formula  symmetry  method  result
Ag2 Cs2 F6 Pb1  C2/m  r²SCAN shifted to the HSE06 gap  refractive index at 589 nm (along b) 1.69; refractive index at 589 nm (at 23° from a) 1.70; refractive index at 589 nm (at 50° from c) 1.73
NaVH3BP2O10  C2/c  r²SCAN+U  electrons per atom (filled shells, V 3d) 3.1; band centre from the valence band top (filled shells, V 3d) -2.14 eV; electrons per atom (filled shells, H 1s) 0.4; band centre from the valence band top (filled shells, H 1s) -8.48 eV; electrons per atom (filled shells, B 2p) 1.1; band centre from the valence band top (filled shells, B 2p) -8.02 eV
Cr5 Se8 Sn1  Cm  DFT-r2SCAN  mean Bader basin volume (Cr) 10.9 Å³; mean Bader basin volume (Sn) 30.2 Å³; mean Bader basin volume (Se) 27.9 Å³
Hf1 Ni1 Pt1 Zn1  I-4m2  DFT-r2SCAN  electrons per atom (filled shells, Hf 5d) 3.4; band centre from the Fermi level (filled shells, Hf 5d) -3.28 eV; electrons per atom (filled shells, Ni 3d) 8.9; band centre from the Fermi level (filled shells, Ni 3d) -2.13 eV; electrons per atom (filled shells, Pt 5d) 8.9; band centre from the Fermi level (filled shells, Pt 5d) -4.36 eV